DFT results

r2SCAN+rVV10 run on one Al atom on unsupported monolayer h-BN with one missing B atom (remark: not checked against measurements; leaving the opening costs more) finished: trans-sheet penetration energy barrier measured from the as-landed position = 0.33 eV
rev-vdW-DF2 on r2SCAN+rVV10 geometries run on Co single atom on divacancy-defective freestanding h-BN monolayer (remark: not checked against measurements; leaving the opening costs more) finished: trans-sheet penetration energy barrier measured from the as-landed position = 0.24 eV
RPBE on r2SCAN+rVV10 geometries run on one Re atom on free-standing monolayer 1H-MoS2 with a vacancy of one Mo and all its six S neighbours (remark: not checked against measurements; the empty opening is metastable; a trap on the path costs more to leave; leaving the opening costs more) finished: trans-sheet penetration energy barrier measured from the as-landed position = 0.38 eV
HSE06+rVV10 on r2SCAN+rVV10 geometries run on one Al atom on suspended single-layer 1H-WSe₂ with a vacancy cluster of one W plus three nearest-neighbour Se atoms, cut from the top face (remark: not checked against measurements; a trap on the path costs more to leave; from below, a trap on the path costs more to leave; leaving the opening costs more) finished: Eb(top→bottom) through the sheet, referenced to the landing site = 0.12 eV, penetration barrier from below, relative to the landing site = 1.23 eV
rev-vdW-DF2 on r2SCAN+rVV10 geometries run on Ti single atom on defective free-standing 1H-WSe₂ monolayer with a seven-atom vacancy (1 W + its 6 Se neighbours) (remark: not checked against measurements; may not be converged; the empty opening is metastable; leaving the opening costs more) finished: trans-sheet penetration energy barrier measured from the as-landed position = 0.10 eV
HSE06+rVV10 on r2SCAN+rVV10 geometries run on one Ti atom on free-standing pristine monolayer 1T-PtS2 (remark: not checked against measurements; may not be converged; a trap on the path costs more to leave) finished: trans-sheet penetration energy barrier measured from the as-landed position = 0.61 eV
rev-vdW-DF2 run on one palladium atom on an unsupported 1H-TaS₂ monolayer with a pair of sulfur vacancies stacked directly above one another in the two faces (remark: not checked against measurements; leaving the opening costs more) finished: trans-sheet penetration energy barrier measured from the as-landed position = 1.25 eV
RPBE on r2SCAN+rVV10 geometries run on isolated Pt atom on unsupported graphene with a 21.8° tilt GB made up of five- and seven-membered rings (remark: not checked against measurements; assumes that the spin changes freely) finished: trans-sheet penetration energy barrier measured from the as-landed position = 4.67 eV
RPBE on r2SCAN+rVV10 geometries run on one Na adatom on freestanding perfect h-BN monolayer with the in-plane lattice expanded by 4% biaxially (remark: not checked against measurements) finished: trans-sheet penetration energy barrier measured from the as-landed position = 8.41 eV
r2SCAN+rVV10 run on one molybdenum atom on an unsupported 1H-WS₂ monolayer with a pair of sulfur vacancies stacked directly above one another in the two faces (remark: not checked against measurements; assumes that the spin changes freely) finished: trans-sheet penetration energy barrier measured from the as-landed position = 3.37 eV
r2SCAN+rVV10 run on one Co atom on free-standing pristine graphene (remark: not checked against measurements; assumes that the spin changes freely) finished: trans-sheet penetration energy barrier measured from the as-landed position = 7.87 eV
HSE06+rVV10 on r2SCAN+rVV10 geometries run on Cd adatom on pristine freestanding monolayer h-BN (remark: not checked against measurements) finished: trans-sheet penetration energy barrier measured from the as-landed position = 10.90 eV
HSE06+rVV10 on r2SCAN+rVV10 geometries run on one Rh atom on free-standing graphene with a single C vacancy, at 4% biaxial tension (remark: not checked against measurements; leaving the opening costs more) finished: trans-sheet penetration energy barrier measured from the as-landed position = 2.12 eV
r2SCAN+rVV10 run on single Bi atom on S-deficient freestanding monolayer 1T-ZrS₂, one S atom removed from the top surface (remark: not checked against measurements; may not be converged) finished: Eb(top→bottom) through the sheet, referenced to the landing site = 3.93 eV, penetration barrier from below, relative to the landing site = 3.93 eV
rev-vdW-DF2 run on one Pt atom on free-standing monolayer 1H-TaS2 with O in place of one S of the upper face (remark: not checked against measurements) finished: Eb(top→bottom) through the sheet, referenced to the landing site = 2.04 eV, penetration barrier from below, relative to the landing site = 2.49 eV, through-plane migration barrier across the sheet from the deepest site = 2.50 eV
HSE06+rVV10 on r2SCAN+rVV10 geometries run on single In atom on S-deficient freestanding monolayer 1T-SnS₂, one S atom removed from the top surface (remark: not checked against measurements) finished: Eb(top→bottom) through the sheet, referenced to the landing site = 1.80 eV, penetration barrier from below, relative to the landing site = 2.02 eV, through-plane migration barrier across the sheet from the deepest site = 1.99 eV
rev-vdW-DF2 on r2SCAN+rVV10 geometries run on single Ti atom on free-standing graphene with an O-doped divacancy (4 rim C atoms replaced by O) (remark: not checked against measurements; leaving the opening costs more) finished: trans-sheet penetration energy barrier measured from the as-landed position = 0.38 eV
RPBE on r2SCAN+rVV10 geometries run on lone nickel (Ni) atom on free-standing pristine monolayer 1H-MoS₂, lattice stretched 6% in both in-plane directions (remark: not checked against measurements) finished: trans-sheet penetration energy barrier measured from the as-landed position = 1.65 eV
r2SCAN+rVV10 run on one molybdenum atom on an unsupported, defect-free hexagonal bilayer of SiO₂ (remark: not checked against measurements) finished: trans-sheet penetration energy barrier measured from the as-landed position = 1.25 eV
r2SCAN+rVV10 run on single Cd atom on freestanding graphene with a divacancy whose 4 edge carbons each bind a single H (remark: not checked against measurements) finished: trans-sheet penetration energy barrier measured from the as-landed position = 3.90 eV
rev-vdW-DF2 on r2SCAN+rVV10 geometries run on Al adatom on free-standing 1H-MoS₂ monolayer with a θ = 21.8° 5-7 tilt GB featuring S-S bonds (remark: not checked against measurements; a trap on the path costs more to leave; the highest hop lies on one face, not in the crossing; leaving the opening costs more) finished: trans-sheet penetration energy barrier measured from the as-landed position = 0.26 eV